DFT-LDA gives Cu<sub>2</sub>NiPbS<sub>4</sub> in I-4 (+1.6% axial strain in the [001] direction) a density of electronic states g(E) within roughly 0.2 eV on either side of the Fermi level of 0.694 states/eV per atom.